First-principles data

r2SCAN meta-GGA gives CoZn2 (space group Cmcm) a shortest Co–Co distance of 2.56 Å and a shortest Zn–Zn distance of 2.56 Å.
r²SCAN+rVV10 gives V₅Te₈ (space group P-3m1, trigonal) a shortest V–Te bond length of 2.74 Å.